Q: What does r2SCAN on r2SCAN+rVV10 geometries give for a surface W atom (bonded to H and 10 W, and to B of the adsorbate; level with the adsorbate-free surface's top heavy atom; one of 3 alike) beside the adsorbed product of the step BH3 → BH2* + H* on bare (110)-oriented tungsten surface (θ = 0.88 nm⁻²) (remark: the product may have lower forms)?
A: The ground-state Bader charge of W is 0.20 e, the Bader charge on W in the core-hole state, including the charge of the hole is -0.40 e and the max–min spread in initial-state W 4f7/2 chemical shifts among like atoms is 0.10 eV.